{"formula": "As₂Sn₂Sr", "sg": "#166", "case": "(0001) plane strained biaxially by +0.8%", "xc": "GGA-PBEsol", "out-of-plane strain ε⊥ for the (0001) orientation [%]": -0.744}
{"formula": "A15 AuNb₃", "case": "uniaxial [111] strain of -3%", "xc": "WC", "remark": "doubtful: the average over energy may be far from the value at the Fermi level itself, and can even change the other way", "D(E) averaged from about 0.2 eV below to about 0.2 eV above EF [states/eV per atom]": 1.419}
{"formula": "SnGe9", "sg": "Imm2", "xc": "MACE-MPA-0 (machine-learned potential)", "lowest q = 0 optical phonon frequency ν_opt (minus sign if imaginary) [cm^-1]": 58.60}
{"formula": "IrNi3Cu2Al4", "sg": "P3m1", "xc": "r²SCAN", "remark": "doubtful: it includes the strain energy of another functional's geometry", "formation enthalpy [eV/atom]": -0.41}
{"formula": "O₄SnV", "sg": "#30", "xc": "rSCAN", "magnetic moment [μ_B/atom]": 0.17}
{"formula": "Gd₂Ge₂Mg", "sg": "#127", "case": "uniaxial [001] strain of +1.5%", "xc": "GGA-PBE", "magnetic moment [μ_B/atom]": 2.83}
{"formula": "gallium monosulfide (GaS)", "case": "2D sheet", "xc": "GGA-PBEsol", "IP [eV]": 6.28}
{"formula": "GeS₃SeSn", "sg": "#1", "xc": "r²SCAN", "maximum first-shell Se–neighbour separation r_max [angstrom]": 2.538}
{"formula": "zircon-type hafnium(IV) silicate", "xc": "GGA-PBE", "lowest q = 0 optical phonon frequency ν_opt (minus sign if imaginary) [cm^-1]": 144.6, "orientationally averaged electronic relative permittivity εr,∞": 3.926, "zero-frequency electronic refractive index (directional average)": 1.982, "birefringence (ne − no)": 0.063, "observed": "HfSiO4 (phase not stated): electronic permittivity = 3.8"}
{"formula": "AsMg₃P", "sg": "#67", "case": "uniaxial strain ∥ [001]: +2.4%, transverse dimensions constant", "xc": "GGA-PBEsol", "strain energy [meV atom⁻¹]": 3.966, "axial stress under uniaxial loading (tensile positive) [GPa]": 2.354}
{"formula": "BiSbSe₄Sn", "sg": "#160", "xc": "LDA", "V/N [Å³ per atom]": 26.2}
{"formula": "Sr2CuWO6", "sg": "I4/m", "xc": "WC", "magnetic moment [μ_B/atom]": 0.00}
{"formula": "LiBr2F", "sg": "P4/mmm", "xc": "LDA", "V/N [Å³ per atom]": 20.1}
{"formula": "AsGaIn₃N₃", "sg": "#38", "case": "applied [001]–[100] shear of +3%", "xc": "TPSS", "strain energy [meV atom⁻¹]": 2.477, "shear stress σs [GPa]": 1.515}
{"formula": "Ag₂Cd", "sg": "#139", "case": "(001)-plane biaxial strain: +1.5%, cell clamped out of plane", "xc": "vdW-DF-cx", "D(E) averaged from about 0.2 eV below to about 0.2 eV above EF [states/eV per atom]": 0.289, "strain energy [meV atom⁻¹]": 5.005, "mean in-plane normal stress in the tension-positive convention [GPa]": 2.862}
{"formula": "MoW", "sg": "#65", "case": "(100) plane strained biaxially by +2%", "xc": "GGA-PBEsol", "length of lattice vector a [angstrom]": 3.101, "b [angstrom]": 4.531, "c lattice constant [angstrom]": 4.543, "crystal density [g/cm3]": 14.56, "average nearest-neighbor distance [angstrom]": 2.745, "min. W–1NN distance [angstrom]": 2.745}